compound & system & functional & remark & EB(F 1s) (adsorbate-free surface E_vac = 0, calibrated to one experimental line) [eV] \\
\hline
a-HfO2 (6.7 F/nm²) & F atom (in ClF; bonded to Cl, and to Hf of the surface) of reacted ClF3 (split into ClF2 (on Hf) and F (on Hf)), adsorption density 0.84 nm⁻² & r2SCAN ΔSCF on r2SCAN+rVV10 geometries & its lab check passed, but had no case like this; one small patch, and a learned potential made the glass; the surface is metastable, as it has a lower form; other products may be lower; less sure, as electrons probably drifted into a level that the hole pulls down & 690.98 \\